At the HSE06 level, Li₂P₂S₆ (C2/m) shows a computed least direct gap of 3.20 eV.